amorphous Si<sub>44</sub>O<sub>66</sub> (SiOₓ, x = 1.5), reaction Si-Si + H2O → Si-OH + H-Si of one molecule with one Si-Si bond, for a typical Si–Si bond of 2.31 Å, with 1 O and 3 Si neighbors on the attacked atom and 3 O and 1 Si on the leaving atom, whose other bonds make angles of 105°, 111° and 116° with this bond by r2SCAN+rVV10 (remark: barely checked against measurements; the glass is a bond-switching model; other bonds change too; probably about 0.2 eV too low, to judge by coupled cluster on molecules) -> transition-state energy relative to the gas-phase molecule and pristine glass 1.82 eV, reaction barrier measured from the molecule's most stable state beside the bond 2.47 eV
SiFI2(ads) → SiI2(ads) + F(ads) on Si-terminated tetragonal WSi2(112) by optB88-vdW//rev-vdW-DF2 (remark: not checked against measurements; the surface itself rearranges; a pose with a barely broken bond is lower) -> reaction energy E<sub>rxn</sub>, non-interacting separate adsorbates -0.38 eV
gaseous [Lu(OEt)3]2 by PBE0-D3(BJ) -> shortest center-to-ligand Lu-O distance 1.990 Å, maximum centre–ligand Lu–O bond distance 2.200 Å, IAO atomic charge at the Lu centre 1.27 e, net atomic charge of the central lutetium atom by Bader partitioning 2.21 e, d(M···M), M = central atom 3.407 Å
GaN, Sb<sub>N</sub> center, charge +1, spin 1/2, about C1 symmetry, nucleus: N with 4 Ga at 1.91 to 1.98 Å, 3.26 Å from the atom with the most spin by r2SCAN on HSE06 geometries (remark: in a test radical the isotropic part was over 25% off the all-electron value) -> isotropic hyperfine parameter A<sub>iso</sub> of ¹⁴N 12.6 MHz, ¹⁴N anisotropic hyperfine constant b (A∥ = a + 2b) 4.66 MHz
am-InGaZnO<sub>4</sub>, Zn atom (bonded to 4 O; 3.66 Å from the defect) at an O vacancy (charge 0; the missing O was bonded to 2 Ga and 1 Zn; nearest metals In at 2.1 Å, Zn at 2.1 Å, Ga at 2.2 Å, Ga at 2.9 Å and In at 3.2 Å) by HSE06 on r2SCAN geometries (remark: such values missed their lab check; a learned potential made the glass) -> ⁶⁷Zn quadrupole coupling constant (C_Q) 20.1 MHz
amorphous SiO<sub>2</sub> slab bearing 4.1 OH per square nanometer of surface, band of the O-H stretch of hydrogen-bonded OH bonded to Si (the higher in wavenumber of 2 such; 2 modes per cell) at the reacting site after the step O-SiHCl2* + H2O → O-SiHCl(OH)* + HCl (earlier: SiHCl3 binds at O-H and loses Cl as HCl), 1.5 nm² per periodic cell by PBEsol (remark: not checked against measurements; one small patch, and a learned potential made the glass; the product may have lower forms) -> infrared band strength per cell for out-of-plane polarisation 190 km/mol
Si-rich a-SiN:H with 13 at.% H (Si<sub>52</sub>N<sub>56</sub>H<sub>16</sub> model), reaction Si-H + HF → Si-F + H2 of one molecule with one Si-H bond, local environment of one 1.49 Å bond selected for low product-state energy: target Si linked to 1 H and 3 N, outgoing H to 1 Si by r2SCAN+rVV10 (remark: barely checked against measurements; the glass is a bond-switching model; probably about 0.2 eV too low, to judge by coupled cluster on molecules) -> transition-state energy relative to the gas-phase molecule and pristine glass 1.01 eV, reaction barrier measured from the molecule's most stable state beside the bond 1.25 eV
aqueous [Bi(C<sub>6</sub>H<sub>4</sub>O<sub>2</sub>)(H<sub>2</sub>O)<sub>3</sub>]⁺ ion, roughly square pyramidal, singlet, ligand bound by 2 phenolic O; ligand, in any protonation state: catecholate by B3LYP-D4/C-PCM with no outer waters -> shortest bond length from Bi to the ligand's phenolic O 2.153 Å, longest bond length from Bi to the ligand's phenolic O 2.189 Å, shortest Bi–OH2 bond length 2.497 Å, longest Bi–OH2 bond length 2.569 Å
amorphous Al<sub>2</sub>O<sub>3</sub> bearing 7.2 OH groups per square nanometer, Si atom (in I3Si; bonded to 3 I, and to O of the surface) of reacted SiI4 (split into I3Si (on O) and I (with no bond to the surface)), coverage 0.90 × 10¹⁴ cm⁻² by HSE06 ΔSCF on r2SCAN+rVV10 geometries (remark: not checked against measurements; one small patch, and a learned potential made the glass; the surface is metastable, as it has a lower form; other products may be lower) -> Si 2p3/2 core-level shift with respect to Si bound to 4 I atoms in gaseous SiI<sub>4</sub> -0.96 eV
fluorosilicate glass (SiOF) with 7% F (modelled as Si36F8O68), reaction Si-F + HCl → Si-Cl + HF of one molecule with one Si-F bond, mean over 3 typical bonds by r2SCAN on r2SCAN+rVV10 geometries (remark: the same calculation in r2SCAN+rVV10 missed its lab check on reaction energies; the glass is a bond-switching model) -> final-state energy relative to the free reactant molecule and pristine glass (by-product in the gas phase, negative if exoergic) 0.76 eV
hydroxylated (0001) face of hexagonal-phase La<sub>2</sub>O<sub>3</sub> in a rearranged configuration with OH, after adsorbing 3.3 molecules of HCl per square nanometer, 1.20 nm² slab cell by r2SCAN+rVV10 (remark: a rebuilt layer, which a real surface needn't reach; from a provisional projection) -> mean H-La ICOHP (added H bonded to 1 La and 1 O) -0.29 eV, mean H-La bond order ICOBI (added H bonded to 1 La and 1 O) 0.02, mean H-O ICOHP (added H bonded to 1 La and 1 O) -9.27 eV, mean H-O bond order ICOBI (added H bonded to 1 La and 1 O) 0.69
β-Si<sub>3</sub>N<sub>4</sub>(0001) bearing 6.0 NH<sub>2</sub> groups and 6.0 NH groups per nm², reaction Hf-N-H* + TaCl5 → Hf-N-TaCl4* + HCl (next cycle's ligand exchange; following N-H* + HfCl4 → N-HfCl3* + HCl and then N-HfCl3* + NH3 → N-HfCl2(NH2)* + HCl and then N-HfCl2(NH2)* + NH3 → N-HfCl(NH2)2* + HCl and then N-HfCl(NH2)2* + NH3 → N-Hf(NH2)3* + HCl; the grafted Hf is bonded to one N and two NH2 of the surface), in-plane supercell area 1.50 nm² by RPBE//r2SCAN+rVV10 (remark: not checked against measurements; other bonds change too) -> precursor-state adsorption energy before reaction (negative = bound) -0.91 eV
reactant complex of the gas-phase abstraction Ru(PhEt)(chd) + OH → Ru(cyclo[CH2CHCHCHCHCH])(PhEt) + H2O, doublet; PhEt: ethylbenzene, chd: 1,3-cyclohexadiene by ωB97M-V//ωB97X-D3(BJ) (remark: not checked against measurements) -> H(298 K) − ΣH(free reactants, 298 K) -146.1 kJ/mol
pristine Cu(111), F atom (bonded to 2 Cu of the surface; one of 3 alike) of reacted SF6 (split into F3S (with no bond to the surface) and 3 × F (on Cu)), coverage 1.14 × 10¹⁴ cm⁻² by r2SCAN on r2SCAN+rVV10 geometries (remark: other products may be lower) -> ground-state Bader charge of F -0.71 e, q<sub>Bader</sub>(F) with the core hole (hole charge included) -0.07 e, screening electrons gained by the adsorbate with the core hole (Bader count, which overstates charge transfer) 0.38
monoclinic HfO<sub>2</sub> (P2<sub>1</sub>/c), Nb<sub>Hf</sub> center, net spin moment: 0 μB for charge +1, 1 μB for charge 0 by r2SCAN (remark: the host also self-traps holes; such energies were too low in their lab check) -> vertical emission energy for recombination of a valence band hole with the defect in charge state 0 2.30 eV, vertical optical transition energy for hole ionization at q = +1 3.98 eV
am-Ga<sub>2</sub>O<sub>3</sub>, O atom (bonded to 3 Ga; 2.38 Å from the defect) at interstitial H (charge -1; as a hydroxyl; nearest metals Ga at 2.4 Å, Ga at 2.4 Å, Ga at 2.8 Å, Ga at 3.0 Å and Ga at 3.3 Å) by LAK on r2SCAN geometries (remark: such values missed their lab check; a learned potential made the glass; metals trap two of the electrons, and in HSE06 such forms are almost never as stable as charge +1; includes a lasting rearrangement of the glass) -> nuclear quadrupole coupling constant C_Q of ¹⁷O 5.19 MHz
CH<sub>2</sub>OH(g) dissociating to CH<sub>2</sub>(g) and OH(g), parent molecule: hydroxymethyl radical by PBE0-D3(BJ)//ωB97X-D3(BJ) (remark: not checked against measurements) -> D_0 4.52 eV
gas-phase reaction CH3C(O)OH + Si(NH2)4 → NH3 + Si(NH2)3(OC(O)(CH3)), second reactant: a molecular model of an amino group; surface modeled: silicon nitride by transition-state theory with Eckart tunneling on ωB97M-V//ωB97X-D3(BJ) (remark: not checked against measurements; overstated, as the saddle lies below the reactants) -> log10 of the reaction efficiency k/k<sub>coll</sub> at 100 °C in the high-pressure limit -3.4, log10 of the reaction efficiency k/k<sub>coll</sub> at 200 °C in the high-pressure limit -3.9, log10 of the reaction efficiency k/k<sub>coll</sub> at 300 °C in the high-pressure limit -4.2, log10 of the reaction efficiency k/k<sub>coll</sub> at 400 °C in the high-pressure limit -4.5
Y<sub>3</sub>Ni<sub>7</sub>B<sub>2</sub> (P6<sub>3</sub>/mmc), geometry optimized at the r²SCAN level by r2SCAN + Boltzmann transport with a constant mean free path (remark: this method missed its lab check) -> effective carrier density derived from the magnitude of the averaged Hall coefficient at 295 K 1.15 ×10²² cm⁻³, Hall mobility μ<sub>H</sub> at 295 K per nanometer of mean free path 2.77 cm²/(V s)
SiC (F-43m), C PKA, [0.75 0.4 1] knock-on in a 184-atom cell at 0 K, 4-fold coordinated by Si, launched 54° from the vector to a bonded neighbour, initial line of flight passing 1.0 Å from the C atom 2.9 Å ahead by r2SCAN molecular dynamics -> highest kinetic energy reached by any atom except the primary knock-on atom after a recoil of 11.9 eV 2.3 eV, highest kinetic energy reached by any atom except the primary knock-on atom after a recoil of 14.3 eV 2.5 eV, highest kinetic energy reached by any atom except the primary knock-on atom after a recoil of 17.2 eV 1.4 eV, highest kinetic energy reached by any atom except the primary knock-on atom after a recoil of 20.6 eV 1.3 eV, highest kinetic energy reached by any atom except the primary knock-on atom after a recoil of 24.8 eV 2.0 eV, highest kinetic energy reached by any atom except the primary knock-on atom after a recoil of 27.1 eV 2.8 eV
a bilayer of WSSe (S-W-Se from the bottom) on MoSe2 in AbA CaC stacking, sites lettered from the bottom, anions in capitals, strained to a common lattice by rev-vdW-DF2 (remark: not checked against measurements) -> VBM relative to the vacuum level above -4.717 eV, conduction-band minimum (CBM) measured from the upper-surface vacuum level -3.669 eV
F-Si(111) surface with each top Si atom singly terminated, etch step (*Si)2SiF2 + HCl(g) → (*Si)SiClF2 + *SiH (HCl breaking the Si-Si back bond; once the site has reacted with 1 F2), A<sub>cell</sub> = 1.15 nm² by transition-state theory on HSE06-D3(BJ)//r2SCAN+rVV10 (remark: r2SCAN+rVV10 missed its lab check on barriers; an adsorbed atom starts beneath the surface) -> log10 of the elementary-step rate per free surface site in s⁻¹ from the gas at p = 1 Torr and T = 25 °C -22.6, log10 of the elementary-step rate per free surface site in s⁻¹ from the gas at p = 1 Torr and T = 250 °C -11.9, log10 of the elementary-step rate per free surface site in s⁻¹ from the gas at p = 1 Torr and T = 600 °C -6.0, log10(k/s⁻¹) for barrier crossing from the adsorbed state at 25 °C -16.2
amorphous mixed oxide of indium, gallium and zinc in the atomic proportions 1:3:2, O atom (bonded to 2 In and 1 Ga; to 2 In, 1 Ga and 1 Zn without the defect; 3.18 Å from the defect) at interstitial H (charge -1; as a hydroxyl; nearest metals Ga at 2.5 Å, Zn at 2.5 Å, Ga at 2.6 Å, In at 3.0 Å and Zn at 3.4 Å) by r2SCAN (remark: such values missed their lab check; a learned potential made the glass; metals trap two of the electrons, and in HSE06 such forms are almost never as stable as charge +1) -> nuclear quadrupole coupling constant C_Q of ¹⁷O 5.21 MHz, η<sub>Q</sub> 0.58
Ga-doped tetragonal (P42/nmc) Hf<sub>0.5</sub>Zr<sub>0.5</sub>O<sub>2</sub> with Ga on 6.25% of cation sites and compensating vacancies on 1.56% of O sites, fully relaxed Hf<sub>15</sub>Zr<sub>15</sub>Ga<sub>2</sub>O<sub>63</sub> supercell, one special quasi-random structure by r2SCAN+rVV10 -> ECN(Ga) 4.0, mean bond length at Ga sites 1.891 Å, ECN(Hf) 6.4, mean bond length at Hf sites 2.127 Å, ECN(Zr) 6.6, mean bond length at Zr sites 2.149 Å
wurtzite Al0.75Sc0.25N with Zn on 2.08% of the cation sites and Hf on 2.08% of the cation sites, stress-free, one quasi-random Al34Sc12HfZnN48 cell, single domain by HSE06 (remark: the same calculation in r2SCAN+rVV10 missed its lab check) -> d<sub>33</sub> 15.3 pm/V, d<sub>31</sub> -5.7 pm/V, d<sub>15</sub> -2.6 pm/V, clamped-film piezoelectric coefficient d33,f along c 9.23 pm/V
wurtzite ZnO doped with 4.17% Mg on the cation sites, zero stress, single Zn<sub>46</sub>Mg<sub>2</sub>O<sub>48</sub> SQS, homogeneous polarization switching via the nonpolar h-BN-like phase by LDA -> half of the polarisation reversal 2P_s along the c-axis 87.9 μC/cm2
amorphous mixed oxide of indium, gallium and zinc in the atomic proportions 10:1:1, Zn atom (neighbours O at 1.87, 1.91, 1.96 and 2.12 Å; nearest metal In at 3.01 Å; 2.76 Å from the defect) at interstitial H (charge +1; as a hydroxyl; nearest metals In at 2.5 Å, In at 2.6 Å, Zn at 2.8 Å, In at 3.1 Å and Ga at 3.3 Å) by r2SCAN (remark: not checked against measurements; a learned potential made the glass; without the cell's charged background, about 0.2 eV higher per unit of positive charge; with the core hole its sign may differ) -> Zn 1s binding energy shift without final-state effects, relative to the Zn average in the defect-free film 0.28 eV, Zn 1s binding energy shift without final-state effects, relative to the same atom in the absence of the defect 0.45 eV
gaseous Mo(NtBu), name: (tert-butylimido)molybdenum by PBE0-D3(BJ)//ωB97X-D3(BJ) (remark: not checked against measurements) -> anion VDE 0.67 eV
amorphous In-Ga-Zn oxide (In:Ga:Zn = 1:1:2), O atom (bonded to 1 In, 2 Ga and 1 Zn at 1.87 to 2.28 Å), defect-free, quenched sample 5 by HSE06 on r2SCAN geometries (remark: such values missed their lab check; a learned potential made the glass) -> nuclear quadrupole coupling constant C_Q of ¹⁷O 1.75 MHz
reaction IrCl3(OH)(g) + e⁻ → IrCl3⁻(g) + OH(g) by ωB97M-V//ωB97X-D3(BJ) (remark: not checked against measurements; a ground state's spin is unsure) -> thermodynamic threshold (T = 0 K) -1.17 eV
nitrogen substituting for oxygen in amorphous gallium zinc oxide with Ga:Zn = 1:2, first shell of the O site before the defect is introduced: Ga at 1.87 Å, Zn at 1.99, 2.20 and 2.21 Å by HSE06 (relaxed in HSE06) (remark: a learned potential made the glass; not checked against measurements, and a related check on crystals missed; the RPA puts such levels lower in energy; one site in one model) -> E<sub>CBM</sub> - E(-/+) 1.47 eV
aqueous cleavage of the Si-O bond of Si(OCH3)2(CH=CH2)-OCH3 by acid hydrolysis with H3O⁺, 3 extra explicit H2O, [etchant] = 1 M, associative pathway by DLPNO-CCSD(T)/CBS//B3LYP-D4 plus ωB97M-V/SMD solvation (remark: this method missed its lab check; the change with temperature is unreliable; probably too high, as the hydronium must stay beside the bond) -> common logarithm of the transition-state theory (TST) rate per bond per second in 1 molar etchant at 80 °C -0.7, common logarithm of the transition-state theory (TST) rate per bond per second in 1 molar etchant at 160 °C 0.1